Q: What does GGA-PBEsol give for Al_Ga^{0} in orthorhombic Al1 B1 Ga1 N3 (Cmc21) (24-atom cell, from the pure elements)?
A: The defect formation energy is -1.79 eV.

Task: estimate the r²SCAN result for H_i^{0} in tetragonal B4 Ir4 La1 (P42/n) (36-atom cell, from the pure elements).
Answer: defect formation energy 0.78 eV